Simulation summary

formula & space group & case & theory & remark & result \\
\hline
2-atom tungsten cluster supported on bare β-Si$_{3}$N$_{4}$(0001) & - & lowest-lying isomer found, unreacted with the support & r²SCAN+rVV10 & this method missed its lab check; rests on an intact structure that is metastable against reacting with the surface; the surface is metastable, as it has a lower form; the flat form isn't level & cluster binding energy per atom vs. separated adatoms on the surface (positive = bound) 0.00 eV; single-atom removal energy, referenced to an isolated adatom on the surface 0.01 eV; formation energy per atom with respect to bulk metal 1.65 eV; E$_{b}$/n relative to isolated gas-phase atoms (positive = bound) 6.70 eV \\
substitutional Mo at one Te site next to a vacant Te site in the same Te plane of freestanding single-layer 2H-MoTe$_{2}$ & - & - & rev-vdW-DF2 & - & stable charge state at midgap Fermi level 0.00 e \\
an O vacancy near the interface of amorphous Al2O3 on β-Ga2O3(-201) & - & 1.1 Å into the amorphous Al2O3 from interface 1, total charge +2, reaction: H in the O vacancy + H on a nearby anion → the vacancy + H2 & r²SCAN + harmonic transition-state theory & one path at one site in one model; the products have a lower arrangement; only H's modes are counted; no tunnelling; not checked against measurements & kinetic isotope effect on the reverse rate constant, k$_{H}$/k$_{D}$, at 125 °C 1.9; kinetic isotope effect on the reverse rate constant, k$_{H}$/k$_{D}$, at 400 °C 1.8 \\
tetragonal Hf$_{0.5}$Zr$_{0.5}$O$_{2}$ (P42/nmc) & - & in-plane lattice fixed to the polar phase's (111) plane at +1% biaxial strain, most stable orientation of this phase, one Hf$_{16}$Zr$_{16}$O$_{64}$ special quasirandom structure & LDA & the same calculation in r2SCAN+rVV10 missed its lab check & energy above the polar Pca2_1 film 40.0 meV per formula unit \\
reaction MoOCl$_{4}$⁺(g) → MoOCl$_{3}$(g) + Cl⁺(g) & - & - & ωB97M-V//ωB97X-D3(BJ) & not checked against measurements & E$_{diss}$ at 0 K 4.63 eV \\
reaction in which H$_{3}$PO$_{4}$ cleaves the Hf–N bond of Hf(OH)$_{3}$-NHHf(OH)$_{3}$, a model fragment of an oxidised hafnium nitride surface, in an aqueous medium & - & microsolvated by 3 extra waters, 1 mol/L etchant, metal binds the entering ligand first & PBE0-D3(BJ)/SMD//B3LYP-D4 & this method missed its lab check; includes the metal's uptake of water; the metal may hold too few waters; forms with a further bridge, which can be much lower, were left out & Gibbs free energy of the reactant complex relative to the separated reactants at 25 °C -131.9 kJ/mol; Gibbs free energy of the first transition state (Hf-O bond formation) relative to the separated reactants at 25 °C -117.8 kJ/mol; G$_{rel}$ of the intermediate after coordination of a new non-water ligand to the metal and before bond cleavage (25 °C, reference: separated reactants) -188.4 kJ/mol; G$_{rel}$ of the product complex (25 °C, reference: infinitely separated reactants) -233.4 kJ/mol \\
Si$_{0.5}$Ge$_{0.5}$(100)-(2×1) with the single dangling bond of every dimer atom passivated by H & - & band of the umbrella of CH3 bonded to Si (3 modes per cell) at the reacting site after the step Si-H* + SiMe3(NMe2) → Si-SiMe3* + HNMe2, slab model with a cell area of 1.2 nm² & r²SCAN+rVV10 & one random arrangement of the alloy; the product may have lower forms & intensity-weighted harmonic frequency ΣI_iω_i/ΣI_i 1257 cm⁻¹; harmonic vibrational frequency upon H-to-D isotopic substitution 994 cm⁻¹ \\
the gas-phase dissociative electron attachment e⁻ + SiMe(NH2) → SiMe + NH2⁻ & - & - & r²SCAN-D4//ωB97X-D3(BJ) & not checked against measurements & thermochemical reaction threshold ΔE(0 K) 3.79 eV \\
elementary step *SiH$_{3}$N(C(CH$_{3}$)(NCH(CH$_{3}$)$_{2}$))(CH(CH$_{3}$)$_{2}$) → *SiH$_{3}$ + *iPr-amd on the Si termination of NiSi$_{2}$(111) & - & iPr-amd: N,N'-diisopropylacetamidinate & harmonic transition-state theory on r²SCAN+rVV10//rev-vdW-DF2 & the same calculation in rev-vdW-DF2 missed its lab check on barriers & base-10 logarithm of the forward reaction rate constant in s⁻¹ at 200 °C 8.3; base-10 logarithm of the forward reaction rate constant in s⁻¹ at 300 °C 8.8; base-10 logarithm of the forward reaction rate constant in s⁻¹ at 400 °C 9.1; common logarithm of the rate constant of the back reaction in s⁻¹ per site, at 300 °C and unit coverages -2.6; log10 γ at 300 °C, γ = reaction probability per gas-surface collision -3.9 \\
aqueous cleavage of the Ti-N bond of Ti(OH)3-NHTi(OH)3 (a cluster model of the oxidised surface of a nitride of Ti) by two HF & - & with 3 extra waters treated explicitly, 1 mol L⁻¹ preassembled etchant, metal first coordinates the incoming group & ωB97M-V/C-PCM//B3LYP-D4 & this method missed its lab check; no saddle was found, so a constrained structure stands in for it; includes the metal's uptake of water; the metal may hold too few waters; forms with a further bridge, which can be much lower, were left out & relative Gibbs energy of TS3 (Ti-N scission, 25 °C, separated reactants = 0) -67.7 kJ/mol \\
Si & - & S-Sn pair (SSi–SnSi), M$_{tot}$ = 1 μ_B at q = +1, M$_{tot}$ = 0 μ_B at q = 0 & HSE06 & - & total mass-weighted distortion ΔQ (+1/0) 0.39 amu^½ Å; ΔR$_{max}$ between charge states +1 and 0 0.02 angstrom \\
C & Fd-3m & Sc on C's site, charge -1, no free-carrier scattering, 1e20 defects/cm³ & r²SCAN + T-matrix and Boltzmann transport & this method missed its lab check on dopants that give free carriers; may not be converged in the phonon mesh & lattice thermal conductivity κ$_{L}$ at room temperature for a boundary mean free path of 20 nm 59.7 W/m-K; lattice thermal conductivity κ$_{L}$ at room temperature for a boundary mean free path of 100 nm 152 W/m-K; lattice thermal conductivity κ$_{L}$ at room temperature for a boundary mean free path of 1000 nm 272 W/m-K \\
gas-phase dissociative electron attachment e⁻ + AlCl2(dmp) → AlCl2 + dmp⁻ & - & dmp: 3-dimethylaminopropyl & PBE0-D3(BJ)//ωB97X-D3(BJ) & not checked against measurements & thermochemical reaction threshold ΔE(0 K) 4.71 eV \\
planar-constrained hexagonal h-AlN with 33.3% of the cations replaced by Ga & - & stress-free, Al$_{32}$Ga$_{16}$N$_{48}$ SQS supercell, one configuration & HSE06 on r²SCAN+rVV10 geometries & not checked against measurements & ΔE relative to wurtzite 346.9 meV per formula unit \\
InGaZnO$_{4}$ & #10 & Ga-vacancy pair (GaZn–VO), cation-ordered structure, O site coordinated by 2 Ga + 2 Zn, average distance 1.99 Å, total magnetic moment 1 μB for q = +2 and 0 μB for q = +1, metastable configuration for q = +2 & r2SCAN & one charge is never the lowest (negative U); the pair isn't bound at some charges & total mass-weighted distortion ΔQ (+2/+1) 4.71 amu^½ Å; ΔR$_{max}$ between charge states +2 and +1 0.28 angstrom \\
MnP-type NiSi(010) / Si-terminated fluorite NiSi2(111) junction & - & bottom-up sequence, lattice matching 4:9 (surface cells), largest strain 1.7%, in-plane rotation of close-packed rows 13° per successive crystal & RPBE & the same calculation in r2SCAN missed its lab check; an idealized interface & W$_{ad}$ (NiSi$_{2}$ on NiSi) 1.64 J m-2 \\
an O vacancy near the interface of SiO2 on the polar faces of 4H-SiC & - & 5.3 Å into the amorphous SiO2 from interface 2, the C face, (000-1), of 4H-SiC against SiO2, at a site bonded to 2 Si & HSE06 & one site in one model; this method missed its lab check; includes rebonding & mass-weighted distortion ΔQ (+2/0) 15.6 amu^½ Å \\
*CH$_{3}$NH$_{2}$ → *CH$_{3}$NH + *H over Ru(10$\bar{1}$1) & - & - & optB88-vdW//rev-vdW-DF2 & the same calculation in rev-vdW-DF2 missed its lab check & E$_{a}$ from the adsorbed reactant 0.93 eV; transition-state energy relative to the gas-phase reactant -0.51 eV \\
Na interstitial in a-Ru$_{37}$Ta$_{37}$N$_{26}$ & - & relaxed from the largest voids, site-averaged & r2SCAN & not checked against measurements; a learned potential made the glass & formation energy with μ_Na = E(bulk Na) 1.41 eV \\
polar orthorhombic ZrO$_{2}$ & - & Zn interstitial (Zn$_{i}$) & r²SCAN with HSE06 band edges & a lower state may be missing; a further charge may be stable & maximum stable charge state, q$_{max}$ 2 e; lowest stable charge state 0.00 e \\
bare TiN(100) & - & reaction Mo(NtBu)2(NMe2)2 → Mo(NtBu)2(NMe2)* + NMe2* (Mo(NtBu)2(NMe2)2 = bis(tert-butylimido)bis(dimethylamido)molybdenum) at a full inhibitor layer of aniline (bound by aniline → C6H6N* + ½ H2; 4.5 per nm²), less one molecule per cell,, 1.78 nm² cell & rev-vdW-DF2//r²SCAN+rVV10 & not checked against measurements; other bonds change too; the inhibitors move aside, over an unknown barrier & energy of the adsorbed products relative to the separated reactants 0.71 eV \\
wet-etch step in which aqueous HF$_{2}$⁻ breaks the Si-H bond of the silicon model cluster SiH(SiH$_{3}$)$_{2}$-H & - & 1 M etchant, 2 more waters treated explicitly, associative channel & LC-ωPBE-D3(BJ)/SMD//B3LYP-D4 & this method missed its lab check; the change with temperature is unreliable & base-10 logarithm of the per-bond Eyring rate in s⁻¹ at 80 °C and an etchant concentration of 1 mol L⁻¹ -0.6 \\
the aqueous cleavage of the Ge-N bond of Ge(OH)3-NHGe(OH)3 (a cluster model of the oxidised surface of a nitride of Ge) by HF with H3O⁺ & - & 3 further explicit waters, etchant at 1 mol/L, its parts already together, associative path & ωB97M-V/C-PCM//B3LYP-D4 & this method missed its lab check & Gibbs free energy of the reactant complex relative to the separated reactants at 25 °C 26.4 kJ/mol; Gibbs free energy of the first transition state (Ge-F bond formation) relative to the separated reactants at 25 °C 22.8 kJ/mol; ΔG of the adduct intermediate with respect to the separate reactants at 25 °C -21.8 kJ/mol; G$_{rel}$(TS2) at 25 °C (Ge–N bond rupture, isolated reactants = 0) 1.2 kJ/mol; G$_{rel}$ of the product complex (25 °C, reference: infinitely separated reactants) -47.5 kJ/mol \\
wurtzite Al0.67Sc0.33N with Y on 16.7% of the cation sites & - & stress-free, one quasi-random Al24Sc16Y8N48 cell, lowest unconstrained path found for polarization reversal in 48 formula units & HSE06 on r²SCAN+rVV10 geometries & - & theoretical E$_{g}$ (at the transition state) 3.1 eV \\
Ni3Sn & P63/mmc & r2SCAN structure & PBEsol + Boltzmann transport with a constant mean free path & the same calculation in r2SCAN missed its lab check; the mean Hall coefficient's sign depends on the scattering that is assumed; so anisotropic that a polycrystal's value can lie far from the mean & ordinary R$_{H}$ (B ∥ a, B → 0, 295 K) -2.73 ×10⁻¹⁰ m³/C; low-field ordinary Hall coefficient R$_{H}$ at 295 K for B ∥ c 0.382 ×10⁻¹⁰ m³/C; ordinary ⟨R$_{H}$⟩ (295 K, B → 0, orientation average) -1.70 ×10⁻¹⁰ m³/C \\
clean Si(001)-2×1, strained by −3.0% in its plane, with its top layer of P & - & reaction 2 P (top layer) → P2(g) + a dimer vacancy (desorption of a group V dimer) at the two atoms of one dimer (bare P and bare P), 2.22 nm² simulation cell & rev-vdW-DF2//r²SCAN+rVV10 & not checked against measurements; for the first to leave a perfect terrace & overall reaction energy, products separated 6.01 eV \\
the reaction Al(CH3)3Cl* + Ta(CH3)3Cl* → Ta(CH3)4Cl* + Al(CH3)2Cl* on Al-terminated Al3Ta(110) & - & - & r²SCAN+rVV10//rev-vdW-DF2 & this method puts whole depositions too far uphill & ΔE of reaction with adsorbates at infinite separation 0.04 eV \\
zincblende AlP & - & Mg on the Al site (MgAl), 1×10²⁰ cm⁻³ of defects in the -1 charge state, neglecting phonon-carrier scattering & PBEsol (partly with r²SCAN force constants) + T-matrix and Boltzmann transport & the same calculation in r2SCAN missed its lab check on dopants that give free carriers; the defect's scattering is probably a little low & phononic thermal conductivity k$_{ph}$ at 200 K 96.9 W/m-K; phononic thermal conductivity k$_{ph}$ at 400 K 45.3 W/m-K; phononic thermal conductivity k$_{ph}$ at 600 K 29.4 W/m-K \\
breaking of the Si-O bond of SiH$_{3}$-OH with H$_{3}$PO$_{4}$ as the aqueous etchant & - & 1 M etchant, 3 more waters treated explicitly, associative channel & r²SCAN-D4/SMD//B3LYP-D4 & this method missed its lab check & Gibbs free energy of the reactant complex relative to the separated reactants at 25 °C 6.9 kJ/mol; relative Gibbs free energy of TS1 (Si-O bond forming and 2 H transfers, 25 °C, separated reactants set to zero) 51.6 kJ/mol; ΔG of the adduct intermediate with respect to the separate reactants at 25 °C 27.7 kJ/mol; G$_{rel}$ of the product complex (25 °C, reference: infinitely separated reactants) 2.0 kJ/mol \\
dissociative ionization of gaseous PdOCl into PdO + Cl⁺ + 2 e⁻ by electron impact & - & - & B2GP-PLYP-D3(BJ)//ωB97X-D3(BJ) & not checked against measurements & thermochemical reaction threshold ΔE(0 K) 15.97 eV \\
carbon-depositing step CCN* → CN* + C* on mixed aluminum/scandium-terminated Al$_{3}$Sc(111) & - & - & r²SCAN+rVV10//rev-vdW-DF2 & the same calculation in rev-vdW-DF2 missed its lab check & E$_{a}$ from the adsorbed reactant 1.62 eV \\
*CH$_{4}$ → *CH$_{3}$ + *H over W(110) & - & - & r²SCAN+rVV10//rev-vdW-DF2 & the same calculation in rev-vdW-DF2 missed its lab check & E$_{a}$ from the adsorbed reactant 0.67 eV; transition-state energy relative to the gas-phase reactant 0.52 eV \\